DFT results

Q: What does optB88-vdW give for a 2D sheet of Sc2SeTe2 (+3% in-plane uniaxial strain perpendicular to the shortest lattice vector, other dimensions fixed) (remark: doubtful)?
A: The E_vac − E_CBM is 4.4 eV.